DFT results

compound; symmetry; system; theory; result
CaCu2Ge2; I4/mmm; -; HISS; density of states N(E) averaged over approximately EF ± 0.2 eV 0.244 states/eV per atom
cubic ScCu₄Cd; No. 216; -; MS2; density of states N(E) averaged over approximately EF ± 0.2 eV 0.488 states/eV per atom
hexagonal ScPdGa; No. 187; -; r2SCAN; "density of states N(E) averaged over approximately EF ± 0.2 eV 0.542 states/eV per atom; mean magnitude of the group velocity on the Fermi surface 4.730 10⁵ m/s; isotropically averaged Drude plasma energy 4.703 eV; basal-plane Drude plasma energy ħω_p 4.279 eV; intraband plasma energy for polarisation parallel to the c axis 5.452 eV; product of resistivity and electron mean free path, averaged over directions 12.34 10⁻¹⁶ Ω m²"
V6Nb; R-3; -; r2SCAN; density of states N(E) averaged over approximately EF ± 0.2 eV 1.536 states/eV per atom
orthorhombic LuNbGe₄; No. 38; -; HSE06; density of states N(E) averaged over approximately EF ± 0.2 eV 0.138 states/eV per atom
tetragonal PtPdNi₂Si₂; No. 99; under uniaxial strain of +1.6% in the [001] direction; PBEsol; "density of states N(E) averaged over approximately EF ± 0.2 eV 0.173 states/eV per atom; isotropically averaged Drude plasma energy 3.546 eV; basal-plane Drude plasma energy ħω_p 3.719 eV; intraband plasma energy for polarisation parallel to the c axis 3.172 eV; product of resistivity and electron mean free path, averaged over directions 26.61 10⁻¹⁶ Ω m²; ab-plane ρ × λ 24.20 10⁻¹⁶ Ω m²"
Mg6Ga2N; Fm-3m; -; LDA; density of states N(E) averaged over approximately EF ± 0.2 eV 0.427 states/eV per atom
trigonal Sn₂SiC; No. 156; under uniaxial strain of -1% in the [0001] direction; rSCAN; density of states N(E) averaged over approximately EF ± 0.2 eV 0.116 states/eV per atom